When CsCuHfBr6 (space group P1) is calculated with r2SCAN+rVV10, the atomic volume is 31.3 A^3/atom.
We ran r2SCAN+rVV10 on rock-salt lanthanum monoxide (space group Fm-3m) and found that its atomic volume is 16.9 A^3/atom.
We ran r2SCAN+rVV10 on Hg2NBr (bromide of Millon's base) (space group P63/mmc) and found that its atomic volume is 26.8 A^3/atom.
When Li3AgTe2 (space group I-42d) is calculated with r2SCAN, the atomic volume is 23.4 A^3/atom.